We ran optB88-vdW//rev-vdW-DF2 on Al(CH3CH(CH2)CH3)F(ads) on NiAl(100) (Al-terminated) (remark: the same calculation in rev-vdW-DF2 missed its lab check) and found that its formation energy relative to Al(s), CH4(g), HF(g) and H2(g) is -0.80 eV.
When CH3CH2C(O)CHCCCH on Ir(100) is calculated with r2SCAN+rVV10//rev-vdW-DF2 (remark: the same calculation in rev-vdW-DF2 missed its lab check), the E_form (ref. CH4(g), H2O(g), H2(g)) is 6.54 eV.
We ran rev-vdW-DF2 on SiI(ads) on TaSi2(10-12) with Si termination and a precoverage of 7.9 Si/nm² (periodic surface cell of 1.53 square nanometres) (remark: this method missed its lab check on clean surfaces; the surface itself rearranges) and found that its E_form (ref. SiH4(g), HI(g), H2(g)) is -1.28 eV and its adsorption energy penalty vs. the clean surface (positive = weaker binding) is 0.41 eV.
When Ru(CH3NC(CH3)NCH2)(Me-amd) adsorbed on Ru(10-15) (Me-amd: N,N'-dimethylacetamidinate) is calculated with rev-vdW-DF2 (remark: this method missed its lab check), the formation energy relative to Ru(s), CH4(g), NH3(g) and H2(g) is 5.29 eV.
We ran HISS on interstitial H near the interface of amorphous Y2O3 on amorphous SiO2 (2.0 Å into the amorphous SiO2 from interface 1, bonded to 1 O at charge +1, bonded to 1 Si at charge -1, Fermi level at the VBM of amorphous Y2O3, against H2 molecules) (remark: one site in one model; includes a wider rearrangement of the stack; not converged with the cell's size; not checked against measurements) and found that its formation energy of the defect with charge q = -1 is 3.80 eV.
When HCOO on Mo(321) precovered with 1.2 ethylbenzene molecules per nm² (1.67 nm² cell, PhEt: ethylbenzene) is calculated with RPBE//rev-vdW-DF2 (remark: the same calculation in rev-vdW-DF2 missed its lab check on clean surfaces), the E_form (ref. H2O(g), CH4(g), H2(g)) is 0.29 eV.
When Ni(CO)(ads) on NiSi2(111) with Si termination and a precoverage of 10.4 Si/nm² (periodic surface cell of 1.15 square nanometres) is calculated with r2SCAN+rVV10//rev-vdW-DF2 (remark: the same calculation in rev-vdW-DF2 missed its lab check on clean surfaces), the formation energy relative to Ni(s), CH4(g), H2O(g) and H2(g) is 1.63 eV and the adsorption energy penalty vs. the clean surface (positive = weaker binding) is 0.49 eV.
When an O vacancy near the interface of SiO2 on the polar faces of Al0.25Ga0.75N (1.4 Å into the amorphous SiO2 from interface 1, the metal face, (0001), of Al0.25Ga0.75N against SiO2, at a site bonded to 1 Ga + 2 Si, Fermi level at the VBM of Al0.25Ga0.75N, against O2 molecules) is calculated with r²SCAN (remark: one site in one model; includes a wider rearrangement of the stack; the carrier is trapped on other atoms nearby; not converged with the cell's size; not checked against measurements), the formation energy of the defect with charge q = +1 is 2.89 eV.
We ran HSE on vacant O site near the boundary between Al2O3 and Al0.25Ga0.75N(0001) (3.1 Å inside the a-Al2O3 layer, measured from interface 1 with the Ga-face (0001) of Al0.25Ga0.75N, site bonded to 3 Al atoms, with the Fermi level at the Al0.25Ga0.75N VBM and the O2 molecule as the chemical-potential reference) (remark: one site in one model; not converged with the cell's size; a lower structure may be missing; not checked against measurements) and found that its formation energy of the defect with charge q = +2 is 0.40 eV.
We ran r2SCAN+rVV10//rev-vdW-DF2 on Zr(MeCp) adsorbed on Al-terminated D023-ZrAl3(110) (remark: the same calculation in rev-vdW-DF2 missed its lab check) and found that its E_form (ref. Zr(s), CH4(g), H2(g)) is 4.48 eV.
When Ga vacancy near the pseudomorphic Al0.5Ga0.5N/GaN(0001) interface (GaN/Al0.5Ga0.5N, Ga-polar (0001) GaN at interface 1, 3.6 Å into GaN, 4×N coordination, EF at VBM of GaN, against α-Ga) is calculated with r²SCAN (remark: one site in one model; the defect moves or rebonds away from this site; includes a wider rearrangement of the stack; not checked against measurements), the formation energy of the defect with charge q = +4 is 7.51 eV.
When Zn on Al's site near the interface of amorphous Al2O3 on amorphous InGaZnO4 (0.4 Å into the amorphous Al2O3 from interface 2, at a site bonded to 4 O, Fermi level at the VBM of amorphous InGaZnO4, against hcp Zn and fcc Al) is calculated with HSE (remark: one site in one model; not converged with the cell's size; a hybrid's energy for a metal is a doubtful reference; not checked against measurements), the formation energy of the defect with charge q = 0 is 6.03 eV.